According to rVV10, a neutral nitrogen vacancy defect (site 1 of 6) in AlB5N6 in Cm (36-atom cell) has a mean outward shift of the defect site's first shell of neighbours of 0.067 Å and a largest shift of a host atom of 0.309 Å.

According to DFT-PBEsol, a neutral Cd-on-Zr antisite in CdZrN2 in R-3m (28-atom cell) has a mean outward shift of the defect site's first shell of neighbours of 0.160 Å and a largest shift of a host atom of 0.161 Å.

According to DFT-r2SCAN, a neutral oxygen vacancy defect (site 3 of 6) in MgO6Zn5 in Cm (36-atom cell) has a mean outward shift of the defect site's first shell of neighbours of -0.154 Å and a largest shift of a host atom of 0.262 Å.

According to DFT-PBEsol, a neutral Al-on-Ga antisite in GaAl2P2As in Imm2 (30-atom cell) has a mean outward shift of the defect site's first shell of neighbours of 0.004 Å and a largest shift of a host atom of 0.007 Å.